DFT results

DFT-PBEsol run on orthorhombic FeZr₃N (#63) finished: lattice parameter a = 3.243 Å, unit cell dimension b = 11.11 Å, unit-cell edge length c = 8.653 Å
MACE-MPA-0 (machine-learned potential) run on monoclinic CoMnP₆ (#12), neutral antisite phosphorus on the cobalt sublattice, 32-atom cell, from the pure elements finished: ΔEf = 1.96 eV
DFT (LDA) run on hexagonal tin dibromide (SnBr₂) (#176), (0001) slab, 8.8 Å film finished: calculated E_gap = 2.86 eV; vs experiment: bulk SnBr2 (Pnma): band gap = 3.4 eV
DFT-PBEsol run on monoclinic VMg₃O₄ (#13), neutral lithium interstitial, 32-atom cell, from the pure elements finished: ΔEf = 5.25 eV
DFT-r2SCAN run on Fe5Ga3 (Cmmm), Ru substituting for Fe (site 1 of 3), 5% Ru finished: lattice parameter a = 7.594 Å, unit cell dimension b = 7.715 Å, unit-cell edge length c = 3.499 Å, average nearest-neighbor distance at the 12-coordinate dopant site = 2.636 Å, volume change per atom = 1.056 %
HSE12s run on MgCdTe2 (Pmc21), (110) surface, 4.0 Å film finished: calculated E_gap = 3.13 eV
DFT-HSE06 run on triclinic Sn₄InNi₂Y₄ (#2), neutral indium interstitial, 33-atom cell finished: electronic density of states near the Fermi level (within about 0.4 eV) = 0.359 states/eV per atom
DFT-PBEsol run on orthorhombic GaInCa₃ (#63), (0 0 1) slab, 7.9 Å film finished: E_vac − EF = 3.23 eV
MACE-MPA-0 (machine-learned potential) run on orthorhombic Sn₃Pb₅S₄Se₄ (#25), indium at the tin position (site 3 of 3), 1 in 6 finished: substitution energy E_sub = 0.05 eV
r²SCAN+rVV10 run on cubic PtFr₂Cl₆ (#225), bromine at the chlorine position, 1 in 24 (remark: doubtful: it includes the strain energy of another functional's geometry) finished: substitution energy E_sub = 0.23 eV
DFT-PBEsol run on monoclinic SnCu₂Te₃ (#8), rhenium at the tin position, 1 in 5 finished: electronic density of states near the Fermi level (within about 0.4 eV) = 0.253 states/eV per atom
DFT-r2SCAN run on tetragonal Ni₃PtSr₂Sb₄ (#115), neutral antimony vacancy (site 2 of 3), 30-atom cell finished: electronic density of states near the Fermi level (within about 0.4 eV) = 0.568 states/eV per atom
DFT-r2SCAN run on Ta4NbIr5 (P4/mmm) finished: electronic density of states near the Fermi level (within about 0.2 eV) = 0.749 states/eV per atom
DFT-PBEsol run on NbC (P63/mmc), neutral Nb vacancy (site 1 of 2), 48-atom cell, Nb-rich finished: ΔEf = 5.13 eV
DFT-PBEsol run on rhombohedral NbZr₃O (#166), fluorine at the oxygen position, 1 in 7 finished: substitution energy E_sub = 2.53 eV
DFT-PBEsol run on monoclinic hafnium disilicide (HfSi₂) (#15), indium at the hafnium position, 1 in 10 finished: electronic density of states near the Fermi level (within about 0.4 eV) = 0.292 states/eV per atom